Simulation summary

According to optB86b-vdW, Bi2Sb2S2Te3Se (Cm, no. 8) (remark: doubtful: it includes the strain energy of another functional's geometry) has an energy of mixing from BiSbSTe2 and BiSbSSe2 in the Cm structure of 14.04 meV/atom.